Calculated properties

Within r2SCAN+rVV10, the (100) surface of Si0.5Ge0.5, reconstructed p(2×2) with buckled dimers and initially bare, after adsorbing 1.6 H per square nanometre (cell area 1.23 nm²) (remark: from a provisional projection; one random arrangement of the alloy) is found to have an ICOHP_avg of unbroken back bonds to Ge and Si (pre-modification, surface Si that bonds to 1 added H) of -5.58 eV and a post-modification mean ICOHP of intact back-bonds to Ge and Si at surface Si sites with 1 added H of -5.29 eV.